DFT results

ZrTi2N3(010) surface [Immm], 4.4 Å thin film
functional: DFT (PBEsol)
work function Φ: 2.68 eV

FeTaO4 [P21/c]
functional: MACE-MPA-0 (machine-learned potential)
remark: not the ground state
volume per atom: 11.5 Å³/atom